Simulation summary

PBEsol on HSE06 geometries gives titanium-site ruthenium in rutile titania (charge +1, spin 3/2, about D2h symmetry, nucleus: Ti with 6 O at 1.93 to 2.02 Å, 3.59 Å from the atom with the most spin, mean of 4 alike) (remark: hardly checked against measurements for such a metal) a ⁴⁷Ti isotropic hyperfine coupling constant of -0.96 MHz and a dipolar hyperfine constant T for ⁴⁷Ti (A∥ = a_iso + 2T) of -0.20 MHz. r²SCAN on HSE06 geometries predicts that Ti on Hf's site next to Zr on Hf's site in HfO2 in Pca21 (charge -1, spin 1/2, about C1 symmetry, nucleus: Ti with 7 O at 2.03 to 2.39 Å, part of the defect and with the most spin) (remark: transition-metal guests' couplings missed their lab check; much of the isotropic part may be the PAW potential's error; the electron may be partly the host's own; the orbital term is left out, and may be large; in a test radical the isotropic part was over 25% off the all-electron value) has a ⁴⁷Ti isotropic hyperfine coupling constant of 24.3 MHz.